DFT results

| crystal | space group | system | functional | remark | DOS spin polarization near E_F [%] | net spin magnetization integrated over the cell [Bohr magnetons] |
|---|---|---|---|---|---|---|
| AlIrFeMn | R3m | Zn at the Ir position, 1/8 substitution | r²SCAN | doubtful: the run may have ended in a false, metastable or unconverged electronic or spin state | -25.79 | 17.33 |